Ti₄Cd₃SrO₁₂ [Im-3] | r²SCAN | n-type DOS effective mass: 1.6 m0 | NC (300 K): 5.3e+19 cm⁻³ | energy of the next conduction band above the lowest one: 0.00 eV | valence-band hole effective mass: 2.2 m0 | effective hole mass for density of states calculations: 3.8 m0 | effective density of states at the valence band edge at room temperature: 1.9e+20 cm⁻³
Be₂PbK₂F₈ [R-3m] | r²SCAN shifted to the HSE06 gap | zero-frequency electronic refractive index: 1.53 | optical permittivity ε_opt: 2.33 | refractive index n (λ = 589 nm): 1.54 | zero-frequency electronic birefringence Δn(0): 0.010 | optical birefringence at 589 nm: 0.009 | Abbe value: 62
MnCd₂MgTe₄ [Pmm2] | r²SCAN+rVV10 | effective electron mass in the a direction: 0.21 m0 | me*[010]: 0.22 m0 | electron effective mass along c: 0.31 m0
MgAlVS4 [Imma] | HSE06 | calculated electronic band gap: 1.69 eV
AlAuPtPd [P4mm] | r²SCAN (remark: metallic, and in good metals electrons carry most of the heat) | Pugh's ratio B/G: 3.51 | speed of sound (longitudinal): 4.17 km s⁻¹ | shear wave velocity: 1.90 km s⁻¹ | average sound speed v_avg: 2.14 km s⁻¹ | Debye temperature: 257 K | minimum lattice thermal conductivity κ_min: 0.72 W/mK
C₂₄H₃₄N₂O₁₀ [P-1] | r²SCAN+rVV10 shifted to the HSE06 gap | optical absorption edge at 1 μm⁻¹ (direct transitions only): 3.91 eV | calculated absorption edge offset above Eg: 0.01 eV | optical absorption edge at 10 μm⁻¹ (direct transitions only): 3.91 eV | coefficient of direct absorption for 589 nm light: 0.00 per μm | η_max of an ideal 0.5 μm thick solar cell (direct transitions only): 0.1 %
Mn₂OF₂ [P1] | r²SCAN+U | VB1–VB2 splitting in the spin channel of the VBM: 0.20 eV | splitting between the highest spin-up and highest spin-down valence states: 0.23 eV
ScAu2Ga [P63/mmc] | r²SCAN | average volume per atom: 18.4 Å³ per atom
CdIn2NpCl8 [P2/m] | r²SCAN+U | per-atom electron population of the occupied Np(5f) states: 3.8 | normalized first moment of the occupied Np 5f projected density of states about the VBM: -1.97 eV | per-atom electron population of the occupied Cl(3p) states: 5.4 | normalized first moment of the occupied Cl 3p projected density of states about the VBM: -2.74 eV
Nb₃CTe₃ [P2₁/m] | r²SCAN | per-atom electron population of the occupied Te(5p) states: 4.2 | normalized first moment of the occupied Te 5p projected density of states about EF: -3.31 eV
GaInAg₂Sr [Imm2] | r²SCAN | bulk modulus B: 57 GPa
LaCaTe₂ [R-3m] | r²SCAN+rVV10 | unscreened Drude ħω_p: 3.62 eV | lowest of the three principal unscreened plasma energies: 3.16 eV | lowest bulk plasmon energy: 1.33 eV | transparency bandwidth above the plasmon resonance: 0.00 eV | solar absorptivity of the opaque material: 67 % | fraction of daylight transmitted by a 10-nm-thick film: 81 %